First-principles data

HfZrO4 in P21, Au on Zr's site, an ordered alloy; DFT-HSE06; FWHM at 300 K of the luminescence from hole capture by a centre of charge -2 0.72 eV
W(CH₃)₆ adspecies on the Si termination of tetragonal WSi₂(112); rev-vdW-DF2 (remark: this method missed its lab check); adsorption energy (negative values indicate binding) -0.59 eV; formation energy w.r.t. W(s) + CH₄(g) + H₂(g) 6.65 eV
gaseous CrO2(OH), name: hydroxodioxochromium; ωB97M-V//ωB97X-D3(BJ) (remark: not checked against measurements; the double hybrid and the other functionals disagree); adiabatic electron affinity EA_ad 2.79 eV
the aqueous equilibrium [SbCl(OH)2] + Cl⁻ + H⁺ ⇌ [SbCl2(OH)(H2O)]; DLPNO-CCSD(T)/CBS//B3LYP-D4 plus ωB97M-V/SMD solvation with no outer waters and a literature proton hydration energy (remark: not checked against measurements, and ωB97M-V/SMD's mean absolute error on binding constants is 8.1 log units); logarithm of the equilibrium constant (log_10 K) at 25 °C 7.4
α-cristobalite SiO2(101) with 4.9 single silanols per nm², P atom (in F4P; bonded to 4 F, and to O of the surface) of reacted PF5 (split into F4HOP (with OH from the slab, with no bond to the surface) and F (on Si)), coverage 0.61 per nm²; r²SCAN ΔSCF on r²SCAN+rVV10 geometries (remark: its lab check passed, but had no case like this; other products may be lower); P 2p3/2 BE (vs. E_vac of the adsorbate-free surface, one-point calibration to experiment) 142.51 eV
HCl adsorbed on the bare (0001) facet of Ti, coverage 0.84 per nm², reacted: split into Cl (on Ti) and H (on Ti), 1 Cl-H bond opened; rev-vdW-DF2 (remark: the same calculation in r2SCAN+rVV10 missed its lab check; the program warned about an electronic state); reactive adsorption energy from the gas (negative if exothermic) -4.01 eV
clean TiO₂(110) (rutile), ligand transfer O* + Hacac → O-H* + acac*, which hands acac to a top Ti atom (originally bonded to 5 O), 1.15 nm² cell; RPBE//r²SCAN+rVV10 (remark: not checked against measurements; sensitive to the slab's thickness); adsorption energy before reaction (negative if bound) 0.16 eV; energy of reaction, separated reactants to product -0.25 eV
Ti(NH₂)Br₃* + H* -> Ti(NH₂)Br₂* + HBr* on N/Ti-terminated TiN (100); harmonic transition-state theory on r²SCAN+rVV10//rev-vdW-DF2 (remark: the same calculation in rev-vdW-DF2 missed its lab check on barriers; freeing the products takes more than this barrier; only an estimate, as no saddle converged; a reactant or product has no intact minimum); log10 of the forward rate coefficient in s⁻¹ per surface site at 200 °C, for unit coverages of the reactants -11.0; log10 of the forward rate coefficient in s⁻¹ per surface site at 300 °C, for unit coverages of the reactants -6.5; log10 of the forward rate coefficient in s⁻¹ per surface site at 400 °C, for unit coverages of the reactants -3.3
rutile stannic oxide, N substituting for O (N(O)), charge -1, no free-carrier scattering, 1e20 defects/cm³; r²SCAN + T-matrix and Boltzmann transport (remark: this method missed its lab check on dopants that give free carriers); mode-averaged phonon scattering rate at 1.5 THz due solely to defect-induced mass disorder 0.00020 ns⁻¹; mode-averaged phonon scattering rate at 2 THz due solely to defect-induced mass disorder 0.00059 ns⁻¹; mode-averaged phonon scattering rate at 3 THz due solely to defect-induced mass disorder 0.0026 ns⁻¹; mode-averaged phonon scattering rate at 4 THz due solely to defect-induced mass disorder 0.013 ns⁻¹; mode-averaged phonon scattering rate at 6 THz due solely to defect-induced mass disorder 0.20 ns⁻¹; mode-averaged phonon scattering rate at 8 THz due solely to defect-induced mass disorder 4.2 ns⁻¹
W_2/Si(100)-(2×1) with each dimer capped by one NH₂ and one H, all NH₂ groups lying along one side of the row, lowest form found, including any reaction with the surface; DFT-PBEsol (remark: the same calculation in r2SCAN+rVV10 missed its lab check; an atom lies within the surface; may include a change of the surface itself; includes the cost of raising sunken adatoms to the surface; it reacts with the surface, and a lower structure may well be missing); energy gain per atom on clustering of isolated adatoms (positive if clustering is favourable) 0.65 eV
wurtzite aluminium nitride in P6₃mc, Fe at an interstitial site (Feᵢ), charge +1, 3 unpaired electrons, no free-carrier scattering, averaged over directions; r²SCAN + T-matrix and Boltzmann transport (remark: this method missed its lab check on dopants that give free carriers; the defect's scattering is probably a little low; leaves out scattering by the defect's spin or reorientation); defect concentration for a 10% reduction in lattice thermal conductivity at 300 K 4.6e+18 cm⁻³; defect concentration for a 50% reduction in lattice thermal conductivity at 300 K 6.7e+19 cm⁻³
scandium trialuminide, (1 3 2) facet, L12 structure, unreconstructed, vicinal to (111), second lowest-energy edge termination in PBEsol at midway chemical potentials, whose least coordinated atom is Al with 6 neighbours, with 0.33 fewer Sc atoms per period than the crystal and its terraces would have; DFT-PBEsol (remark: not checked against measurements); E_vac − EF 4.39 eV
amorphous mixed oxide of indium, gallium and zinc in the atomic proportions 4:2:3, In atom (bonded to 5 O at 2.02 to 2.25 Å), defect-free, quenched sample 3; r²SCAN with semicore states (remark: such values missed their lab check, which had only other elements; a learned potential made the glass); quadrupole coupling constant C_Q of ¹¹⁵In 237 MHz
the reaction CH2CHCHO* → CHCHCHO* + H* on Cu(111); optB88-vdW//rev-vdW-DF2 (remark: the same calculation in rev-vdW-DF2 missed its lab check); activation energy from the adsorbed reactant 1.33 eV; energy of the activated complex relative to the reactant in the gas phase 0.53 eV
W(110)/amorphous HfO₂/W(110) with an excess of 6.2 O atoms nm⁻², O atom (bonded to 3 Hf at 2.02 to 2.07 Å; 4.0 Å into the amorphous HfO2 from the electrode's outer plane) in a stack; PBEsol ΔSCF on r²SCAN geometries (remark: atoms' shifts narrowly missed their lab check; one small model of the interface; the stack has a lower, rebuilt form; the oxide's binding energies are probably too high); oxygen 1s photoelectron binding energy Eb below the Fermi level, calibrated to one experimental reference line 531.40 eV
bare Co(0001) surface, bis(cyclopentadienyl)cobalt adsorbed, 0.84 nm² cell; rev-vdW-DF2//r²SCAN+rVV10 (remark: this method missed its lab check on desorption; crowded by its periodic images; the adsorbed molecule has a nearly broken bond); molecular ΔE_ads (negative for binding) -1.42 eV